DFT results

r2SCAN predicts that Se_P in Al3N2P in No. 119 (1 in every 9 substituted) has a lattice constant a of 3.366 Å, a lattice constant c of 14.02 Å, a mean distance from the doped site to its 4 nearest neighbours of 2.379 Å and a change in volume per atom of 0.484 %.
PBEsol predicts that CrTiHfN3 in No. 156 (remark: not the ground state) has a net moment of 0.30 μB/atom.
optB88-vdW gives W5Al in No. 12 a density of states within about 0.4 eV of the Fermi level of 0.550 states/eV per atom.
r²SCAN+SOC predicts that a (1 1 0) slab of La4Pd2Sn5 in No. 12 (8.6 Å thick film) has a work function of 3.82 eV.
LDA gives HfRhCuZn in No. 216 a density of states within about 0.2 eV of the Fermi level of 0.670 states/eV per atom and a mean Fermi velocity of 4.565 10⁵ m/s.
HSE06 gives a (1 0 0) slab of Ti3PdAl2 in No. 65 (5.7 Å thick film) a calculated band gap of 0.00 eV.
HSE06 gives Pd6SiSb2 in No. 189 a density of states within about 0.2 eV of the Fermi level of 0.347 states/eV per atom.
r²SCAN+D4 gives V_As⁰ (next to 1 Al and 3 In) in In6Al2P5As3 in No. 1 (calculated in a cell of 32 atoms) a calculated widest gap near the Fermi level of 0.675 eV and a calculated gap between filled and empty levels of 0.000 eV.
LDA predicts that Ge_Al in Zr2VAl3 in No. 166 (1 in every 12 substituted) (remark: doubtful: it includes the strain energy of another functional's geometry) has a substitution energy of -0.45 eV.
PBEsol predicts that the (001) surface of BaCu2Se2 in Pnma (21.3 Å film) has an electron affinity of 2.30 eV.
vdW-DF-cx gives Cl substituting for S (3-fold site) in LaCr6S8 in R-3 (1 in 16) (remark: doubtful: it includes the strain energy of another functional's geometry) a substitution energy of -0.08 eV.
HSE06 predicts that Zr4NiSn in No. 124 has a density of states within about 0.4 eV of the Fermi level of 0.805 states/eV per atom.
BEEF-vdW gives Ti2Ir3Sn2 in No. 160 a density of states within about 0.2 eV of the Fermi level of 1.086 states/eV per atom.
r2SCAN predicts that the (11-20) surface of Pb4CdS3Se2 in R3m (8.3 Å film) has an electron affinity of 3.17 eV.
HSE06 predicts that V_Pd⁰ (site 3 of 4) in Ca2Pd7GaP3 in No. 119 (calculated in a cell of 26 atoms) has a density of states within about 0.4 eV of the Fermi level of 0.296 states/eV per atom.
HSEsol predicts that the (100) surface of CdZn3O4 in I-42m (7.0 Å film) has an ionization energy of 7.25 eV.
MVS predicts that a (11-20) slab of RbHS in No. 160 (7.7 Å thick film) has an electron affinity of 0.84 eV.
PBEsol gives Pb_Ga (site 2 of 5) in In3Ga5As7Sb in No. 1 (1 in every 10 substituted) (remark: doubtful) a substitution energy of 1.24 eV.
r2SCAN gives a (1 1 0) slab of Rh4Cu in No. 87 (4.2 Å thick film) a density of states within about 0.2 eV of the Fermi level of 2.160 states/eV per atom.
LDA gives a (0 1 0) slab of Mg2CdZnS4 in No. 8 (4.0 Å thick film) a calculated smallest direct gap of 3.105 eV.
HSE03 predicts that ScMnGe in No. 129 has a density of states within about 0.2 eV of the Fermi level of 0.427 states/eV per atom, a spin polarisation near the Fermi level of -54.02 % and a largest spin moment on one atom of 3.816 μB.
HSE06 predicts that Hf_Ti in cubic Laves phase TiCo2 (1 in every 8 substituted) has a density of states within about 0.4 eV of the Fermi level of 0.893 states/eV per atom.
r²SCAN+rVV10+SOC gives Mg_Sc⁰ in MgSc2Hf in No. 123 (calculated in a cell of 48 atoms) a density of states within about 0.4 eV of the Fermi level of 0.927 states/eV per atom.
mBEEF predicts that the (100) surface of In2SeS in Pmn21 (10.1 Å film) has an ionization energy of 5.92 eV.
r2SCAN predicts that a (0 0 1) slab of Hf2Ta3 in No. 12 (14.5 Å thick film) has a work function of 3.35 eV.
bond-order (force field) gives Cd6Se5Te in P31m a volume of 28.5 Å³/atom.
PBEsol predicts that SrAuAg in No. 62 has a bulk modulus of 61 GPa.
r²SCAN+D3(BJ)+SOC predicts that GeSeTe in No. 12 has a calculated band gap of 0.00 eV.
MGGAC predicts that a (1 1 0) slab of TaWCr2 in No. 225 (4.3 Å thick film) has a density of states within about 0.2 eV of the Fermi level of 1.167 states/eV per atom.
PBEsol gives CsCrVCl6 in No. 149 a volume of 28.8 Å³/atom.
PBEsol predicts that H_i⁰ in Ca2Rh3Ni in No. 166 (calculated in a cell of 24 atoms) has a density of states within about 0.4 eV of the Fermi level of 0.866 states/eV per atom.
LDA predicts that TiTaZnC in No. 160 (remark: doubtful: it includes the strain energy of another functional's geometry) has an energy of formation of -0.48 eV/atom.